Calculated properties

reaction Ta(N(CH3)2)4* → Ta(N(CH3)2)3* + N(CH3)2* on N-terminated ε-TaN(10-11); rev-vdW-DF2; Ta-N distance in the transition state (breaking bond): 2.85 Å; magnitude of the transition state's imaginary frequency (rigid slab): 37 cm-1; net Bader charge on the adsorbate in the transition state: -0.21 e; zero-point correction to the forward barrier: -0.02 eV